Calculated properties

| Compound | Symmetry | Theory | Remark | Result |
|---|---|---|---|---|
| tetragonal RbICl | I4/mmm | r2SCAN+rVV10 | without LO-TO splitting | highest zone-center phonon frequency 200 cm⁻¹ |
| rhombohedral CaInF3 | R3m | DD-r2SCANH with spin-orbit coupling | - | excess of the least direct gap over the band gap by DD-r2SCANH 0.46 eV |